First-principles data

Task: estimate the r2SCAN+U result for AlNaNpO5 (C2/c).
Answer: formation enthalpy -2.88 eV per atom

Task: estimate the r2SCAN result for CsF6TcTl (P42nm).
Answer: formation enthalpy -2.55 eV per atom

Task: estimate the r2SCAN result for Nd2ScSi2 (P4/mbm).
Answer: formation enthalpy -0.78 eV per atom

Q: What does r2SCAN give for HfNiY (P4/nmm)?
A: The formation enthalpy is -0.32 eV per atom.

Q: What does r2SCAN give for CoNi4Zn5 (P4/mmm)?
A: The formation enthalpy is -0.20 eV per atom.

Q: What does r2SCAN give for Cl18CsLuNb6 (P-31c)?
A: The formation enthalpy is -1.80 eV per atom.

Task: estimate the r2SCAN+U+rVV10 result for BaBr5MnTl (C2/c).
Answer: formation enthalpy -1.55 eV per atom

Task: estimate the r2SCAN result for CeH8Pu2 (Immm).
Answer: formation enthalpy -0.62 eV per atom

Q: What does r2SCAN+rVV10 give for InGaHfCl6 (P312)?
A: The formation enthalpy is -1.59 eV per atom.

Task: estimate the r2SCAN result for Nd3Tl5 (Cmcm).
Answer: formation enthalpy -0.50 eV per atom

Task: estimate the r2SCAN result for Cu8GeMg3 (R3m).
Answer: formation enthalpy -0.07 eV per atom

Q: What does r2SCAN+U give for TlSrPuBr6 (P-31c)?
A: The formation enthalpy is -1.90 eV per atom.

Q: What does r2SCAN give for AgBaMg2Pt (I4mm)?
A: The formation enthalpy is -0.52 eV per atom.

Q: What does r2SCAN give for N2SSbSc4 (P-6m2)?
A: The formation enthalpy is -1.76 eV per atom.

Q: What does r2SCAN give for PPd3Sr (P4/nmm)?
A: The formation enthalpy is -0.85 eV per atom.

Task: estimate the r2SCAN result for Sr2Si2O5(OH)2·H2O (Fdd2).
Answer: formation enthalpy -2.44 eV per atom

Q: What does r2SCAN give for Mg3Ni6Si5 (Pmmn)?
A: The formation enthalpy is -0.42 eV per atom.

Q: What does r2SCAN+rVV10 give for Cs2Re2S5 (R-3c)?
A: The formation enthalpy is -0.95 eV per atom.

Q: What does r2SCAN give for C3NbV5 (C2/m)?
A: The formation enthalpy is -0.47 eV per atom.

Task: estimate the r2SCAN result for B4EuIr4 (P42/n).
Answer: formation enthalpy -0.58 eV per atom

Q: What does r2SCAN+rVV10 give for CsAg3Cl4 (Cmmm)?
A: The formation enthalpy is -0.96 eV per atom.

Task: estimate the r2SCAN+rVV10 result for AsInTeZn (R3m).
Answer: formation enthalpy -0.44 eV per atom

Q: What does r2SCAN give for La2PdZn2 (C2/m)?
A: The formation enthalpy is -0.54 eV per atom.

Task: estimate the r2SCAN result for Hf2MgRh4Zn (R-3m).
Answer: formation enthalpy -0.90 eV per atom

Q: What does r2SCAN+rVV10 give for PSYZn (R-3m)?
A: The formation enthalpy is -1.36 eV per atom.

Task: estimate the r2SCAN+rVV10 result for RaSe2 (C2/c).
Answer: formation enthalpy -1.55 eV per atom

Q: What does r2SCAN give for CePuVN4 (P-1)?
A: The formation enthalpy is -1.46 eV per atom.

Task: estimate the r2SCAN result for B2MnMo (Amm2).
Answer: formation enthalpy -0.49 eV per atom

Q: What does r2SCAN+rVV10 give for CeHfK2S4 (P2/m)?
A: The formation enthalpy is -1.88 eV per atom.

Q: What does r2SCAN give for Co2ScZr (P4/mmm)?
A: The formation enthalpy is -0.34 eV per atom.

Q: What does r2SCAN+rVV10 give for K2TlRhBr6 (R-3)?
A: The formation enthalpy is -1.17 eV per atom.

Q: What does r2SCAN give for CuHf8Pd3 (P4/mmm)?
A: The formation enthalpy is -0.42 eV per atom.